DFT results

NaMnCl5 [C2/c]; r2SCAN+U+rVV10; site-projected magnetic moment of Mn: 3.34 μ_B